Simulation summary

* gaseous Co(SiClF2)Cl: PW6B95-D3(BJ)//ωB97X-D3(BJ) (remark: a ground state's spin is unsure) doublet energy relative to the quartet state 25.1 kJ/mol